Computed values

When a neutral La vacancy in La2Pd3RuGe4 in P-4m2 (30-atom cell, from the pure elements) is calculated with PET-OMat-S (machine-learned potential), the defect formation energy is 3.88 eV.
We ran MS-B86bl on a neutral Al-on-Zr antisite in Sc2ZrAl6 in P6/mmm (54-atom cell, from the pure elements) (remark: doubtful: it includes the strain energy of another functional's geometry) and found that its defect formation energy is 1.51 eV.